Calculated properties

KCaVO$_4$ in Cmcm by HSE06 => magnetic moment 0.00 μ_B/atom